Calculated properties

r²SCAN gives monoclinic Y<sub>3</sub>InGa<sub>3</sub> (space group C2/m, monoclinic) a minimum Ga–Ga interatomic distance of 2.53 Å, an In–Ga nearest-neighbor distance of 2.70 Å and an Y–Ga nearest-neighbor distance of 3.03 Å. r²SCAN predicts that monoclinic Zr<sub>3</sub>Ni<sub>4</sub>Al<sub>2</sub> (space group C2/m, monoclinic) has a Ni–Al nearest-neighbor distance of 2.39 Å, a minimum Ni–Ni interatomic distance of 2.43 Å and a Zr–Ni nearest-neighbor distance of 2.53 Å.